DFT results

isolated neutral Zn–Pt diatomic system, lowest electronic state found, positive if the Pt end is positive; scalar-relativistic r2SCAN; dipole at 1.4 Å internuclear separation: -0.13 D; dipole at 1.5 Å internuclear separation: -0.55 D; dipole at 1.6 Å internuclear separation: -0.84 D; dipole at 1.8 Å internuclear separation: -1.21 D; dipole at 2 Å internuclear separation: -1.42 D; dipole at 2.2 Å internuclear separation: -1.13 D
(0001)-oriented β-Si3N4 with surface concentrations of 6.0 × 10¹⁴ NH2/cm² and 6.0 × 10¹⁴ NH/cm², Al atom (bonded to 2 C and Cl, and to N of the surface) of intact adsorbed AlMe2Cl, coverage 0.67 per nm²; HSE06 ΔSCF on r2SCAN+rVV10 geometries (remark: its lab check passed, but had no case like this; its calibration, in a metal, may not carry over); Al 2p3/2 BE (vs. E_vac of the adsorbate-free surface, one-point calibration to experiment): 76.97 eV
(111)-oriented CoSi2–Cl–CoSi2 sandwich with Si-terminated CaF2-structure leads and 11.4 interlayer atoms per nm², listed from the bottom up, close-packed rows parallel, the two leads twinned; PBEsol + Landauer transport (remark: the same calculation in r2SCAN missed its lab check on sharp joins of pure metals; an idealized interface; tunneling, so only an order of magnitude); RA: 196 fΩ m²; mean electron reflectivity: 99.4 %; conductance per area from the Landauer formula: 0.005060 ×10¹⁵ S/m²
amorphous indium gallium zinc oxide (In:Ga:Zn = 2:3:1 in atomic ratio) with interstitial hydrogen, mean over 8 sites with 1 In + 1 Ga around the site; HSE06 (remark: a learned potential made the glass; not checked against measurements; in r2SCAN it would probably ionise first at some sites); Ea,min of a single metal-to-metal H hop, q = -1: 1.01 eV
Zr at the Σ5 (310)[001] symmetric tilt grain boundary in fcc Cu, one solute atom per 0.81 nm²; RPBE (remark: the same calculation in r2SCAN missed its lab check); segregation energy at the preferred site with respect to the substitutional position in bulk Cu (negative = exothermic): -1.40 eV
wurtzite AlN containing 8.33 at.% scandium relative to total cations, stress-free, one quasi-random Al44Sc4N48 cell; LDA; c-axis longitudinal speed of sound under open-circuit conditions: 10.26 km/s
amorphous SiO2 with 4.1 OH per nm², F atom (in F3W; bonded to W; accepting an H bond from O; one of 3 alike) of the adsorbed product of the step O-H* + (O)2WF4* → (O)3WF3* + HF (earlier: WF6 binds at O-H and loses F as HF, then the grafted group loses F as HF to another O-H), coverage 0.69 per nm²; r2SCAN on r2SCAN+rVV10 geometries (remark: one small patch, and a learned potential made the glass; the surface is metastable, as it has a lower form; the product may have lower forms); ground-state Bader charge of F: -0.64 e; Bader charge on F in the core-hole state, including the charge of the hole: 0.03 e; Bader electron gain ΔN of the adsorbate in response to core ionization (overestimates the transferred charge): 0.34; highest minus lowest initial-state F 1s core-level shift (CLS) among like atoms: 0.12 eV
an isolated pair of neutral B and Ne atoms, lowest electronic state found, head-on collision, by centre-of-mass energy; scalar-relativistic CCSD(T) (remark: not checked against measurements); closest-approach distance at 1 eV: 1.777 Å; closest-approach distance at 3 eV: 1.361 Å; closest-approach distance at 10 eV: 1.011 Å; closest-approach distance at 30 eV: 0.789 Å; closest-approach distance at 100 eV: 0.578 Å; closest-approach distance at 300 eV: 0.4012 Å
amorphous InGaZnO4 quenched at 3 K/ps, H atom (neighbours Zn at 1.82 Å (which has 4 O), In at 2.01 Å (5 O), In at 2.37 Å (5 O); nearest O at 2.34 and 2.50 Å) at interstitial H (charge -1; as H on metal; nearest metals Zn at 1.8 Å, In at 2.0 Å, In at 2.4 Å, Ga at 2.7 Å and Ga at 2.7 Å); LAK on r2SCAN geometries (remark: such values missed their lab check, which had only other elements; a learned potential made the glass; usually not the lowest form at this charge); C_Q (e²qQ/h) of ²H: 0.037 MHz; asymmetry parameter η of the electric field gradient tensor: 0.24
monoclinic ordered Ga0.125Al0.875N (Cm, #8), cobalt on the gallium site, an ordered alloy; HSE06 (remark: this method missed its lab check on levels); zero-phonon line for electron capture in charge state 0: 3.19 eV; Franck-Condon shift dFC for capture of an electron by a center of charge 0: 0.64 eV; mean phonon energy ħω for electron capture at q = 0: 90 meV; HR factor S, lower limit (e⁻ capture, charge state 0): 7.1; classical CC-diagram barrier to nonradiative electron trapping by a defect of charge 0: 2.55 eV; free-to-bound emission peak (radiative electron capture, initial q = 0): 2.55 eV
gas-phase reaction Si(OMe)3(O2CH) → SiH(OMe)3 + CO2; transition-state theory on ωB97M(2)//PBE0-D3(BJ) (remark: not checked against measurements); log10 k∞ (s⁻¹) at 200 °C: -13.1; log10 k∞ (s⁻¹) at 300 °C: -8.5; log10 k∞ (s⁻¹) at 400 °C: -5.3
isolated Zn atom dissolved in a-SiOₓ of composition x = 1.75, charge 0, mean over cells' lowest sites; PBEsol on r2SCAN geometries (remark: not checked against measurements; the glass is a bond-switching model); solution energy with bulk zinc as the reference state: 1.52 eV; solution energy with a gas-phase Zn atom as reference: -0.06 eV
Mo (Im-3m), in uniaxial strain normal to (110), lateral lattice held; r²SCAN; minimum eigenvalue of the acoustic tensor at 15% tensile strain: 22.6 GPa; minimum eigenvalue of the acoustic tensor at 18% tensile strain: 15.3 GPa
zinc-blende GaP (F-43m, #216), hydrogen on the phosphorus site, neutral, H relaxed off the site, like an interstitial beside a vacancy, 1e20 defects/cm³, 300 K, relaxation-time approximation; HSE06 (partly with r2SCAN force constants) + T-matrix and Boltzmann transport (remark: the same calculation in r2SCAN missed its lab check); vibrational frequency below which modes carry 50% of the phonon heat flux: 1.2 THz; phonon mean free path at 50% cumulative thermal conductivity: 800 nm
amorphous indium-gallium oxide (3:1 In:Ga), O atom (neighbours Ga at 1.82 Å (which has 4 O), Ga at 1.91 Å (5 O), In at 2.15 Å (6 O)), defect-free, quenched sample 4; r2SCAN ΔSCF (remark: not checked against measurements; a learned potential made the glass); oxygen 1s core-level binding energy minus its mean value in the film without defects: -0.30 eV
the reaction HCN* → CN* + H* on Hf/N-terminated HfN(100); harmonic transition-state theory on optB88-vdW//rev-vdW-DF2 (remark: the same calculation in rev-vdW-DF2 missed its lab check on barriers; the program warned about an electronic state); 200 °C forward rate constant, log10(k/s⁻¹): 5.4; 300 °C forward rate constant, log10(k/s⁻¹): 6.8; 400 °C forward rate constant, log10(k/s⁻¹): 7.8; base-10 logarithm of the per-site reverse rate constant in s⁻¹ at 300 °C and unit coverages: 0.8
amorphous In-Zn oxide (In:Zn = 1:1); HSE06 (remark: a learned potential made the glass); In contribution to the valence band maximum: 2 %; Zn contribution to the valence band maximum: 16 %; O contribution to the valence band maximum: 82 %
organosilicate glass (SiCOH) with CH3/Si = 1/3 (Si30C10O55H30 model), reaction Si-O + H2O → Si-OH + H-O of one molecule with one Si-O bond, at one 1.62 Å bond picked as typical, with the attacked Si bonded to 4 O, and the leaving O to 2 Si at an angle of 132° to the bond; PBE0-D3(BJ) on r2SCAN+rVV10 geometries (remark: the same calculation in r2SCAN+rVV10 missed its lab check on reaction energies; the glass is a bond-switching model); ΔE_rxn (vs. free molecule + empty glass, negative = favourable): 0.20 eV
the third transition state in the aqueous cleavage of the Si-N bond of Si(NH2)2F-NHSiH3 (a cluster model of silicon nitride) by HO2⁻ (keeping its O-O bond), 3 further explicit waters, etchant at 1 mol/L, associative path; at this point: Si-N breaks; B3LYP-D4/C-PCM; Si–N(leaving group) distance: 2.868 Å; modulus of the imaginary frequency ωi: 55 cm-1
ion-pair production in the gas phase (e + GeF(NH2) → Ge(NH2)⁺ + F⁻ + e); B2GP-PLYP-D3(BJ)//ωB97X-D3(BJ) (remark: not checked against measurements); Eth (thermochemical, 0 K): 8.94 eV
CH2 + I⁺ + 2e⁻ channel in the electron ionization of gas-phase CH2I; ωB97M-V//ωB97X-D3(BJ) (remark: not checked against measurements); Eth (thermochemical, 0 K): 13.06 eV
hexagonal Ba5Ga5Pb (P-6m2, #187), r2SCAN structure; LAK + Boltzmann transport with a constant mean free path (remark: not checked against measurements); orbital contribution to the transverse MR ratio (3-axis avg., B·λ = 100 T·nm): 1.6 %; orbital contribution to the transverse MR ratio (3-axis avg., B·λ = 1000 T·nm): 42 %; longitudinal orbital MR (three-axis average, field × mean free path = 100 T nm): 0.59 %; longitudinal orbital MR (three-axis average, field × mean free path = 1000 T nm): 9.6 %
bare W(110), ordered monolayer of the carboxylic acid C13H26O2 (R-COOH → RCOO* + ½ H2, R = dodecyl), 4.72 molecules per nm², 1 per cell; optB88-vdW on rev-vdW-DF2 geometries (remark: not checked against measurements; noisy by about 0.05 eV); WF of the uncoated surface: 5.07 eV
CF4 adsorbed on Si0.5Ge0.5(100), with OH on each dimer's Si and H on its Ge, on alternate sides of the row, coverage 0.82 per nm², intact; rev-vdW-DF2//r2SCAN+rVV10 (remark: not checked against measurements; one random arrangement of the alloy); E_ads (negative for stable adsorption): -0.17 eV
amorphous indium-gallium oxide (1:1 In:Ga), O atom (bonded to 2 In and 1 Ga at 1.95 to 2.07 Å), defect-free, quenched sample 1; r2SCAN with semicore states (remark: such values missed their lab check; a learned potential made the glass); C_Q (e²qQ/h) of ¹⁷O: 5.62 MHz
(2×1)-reconstructed Si(100) surface with each dimer atom capped by a single F, etch step (*Si)2(*SiF)SiF + CF2(g) → (*Si)2SiF-CF2-*SiF (CF2 inserting into the Si-Si dimer bond), 1.18 nm² cell; r2SCAN+rVV10 (remark: this method missed its lab check on barriers; a barrierless path may exist); activation energy from the adsorbed state: 0.21 eV; transition-state energy relative to the separated reactants: -0.16 eV; activation energy of the reverse reaction: 2.53 eV; ΔE‡_overall (maximum of Ej − Ei with state j after state i): 0.21 eV
CH3CH(CH3)NCCHNC(CH3)CH3 adsorbed on Co/Si-terminated CoSi(100); detailed balance with unit sticking on RPBE//rev-vdW-DF2 (remark: the same calculation in rev-vdW-DF2 missed its lab check on binding energies); log10 k_des(200 °C) in s⁻¹: 9.7; log10 k_des(300 °C) in s⁻¹: 11.8; log10 k_des(400 °C) in s⁻¹: 13.2
Si(CH3)(N(C(CH3)(NCH3))(CH3)) surface species on the Ni (111) facet; rev-vdW-DF2 (remark: this method missed its lab check); E_f (vs. CH4(g), NH3(g), SiH4(g), H2(g)): 2.11 eV
gas-phase reaction SnMeCl3 → SnCl3 + Me; r2SCAN-D4//PBE0-D3(BJ); ΔH_diss(298 K) of the bond: 256.4 kJ mol⁻¹
MgNi3B2 (P6422), r2SCAN structure; LAK + Boltzmann transport with a constant relaxation time (remark: the same calculation in r2SCAN missed its lab check on Hall coefficients for a constant mean free path; so anisotropic that a polycrystal's value can lie far from the mean); ordinary Hall effect (OHE) coefficient in a weak a-axis magnetic field at 295 K (negative for electrons): 24.7 ×10⁻¹⁰ m³/C; low-field ordinary RH (295 K, H ∥ c): -8.98 ×10⁻¹⁰ m³/C; directionally averaged low-field Hall coefficient R0 at T = 295 K: 13.5 ×10⁻¹⁰ m³/C
gas-phase reaction Ir(cod)Cp → IrCp + cod, cod: 1,5-cyclooctadiene; r2SCAN+rVV10//PBE0-D3(BJ) (remark: not checked against measurements); ΔH_rxn at 298 K: 501.0 kJ mol⁻¹
2H-WSe2, tantalum on the tungsten site, 2H polytype, at the measured lattice, charge -1, atom: Se with 2 W at 2.53 Å and 1 Ta at 2.56 Å, 2.6 Å from the defect; r2SCAN ΔSCF (remark: such values missed their lab check, which had only other elements); Se 3d XPS chemical shift relative to the defect-free host: -0.61 eV; initial-state Se 3d binding-energy shift with respect to the pristine crystal: -0.64 eV; screening contribution to the Se 3d binding-energy shift with respect to the pristine crystal: 0.03 eV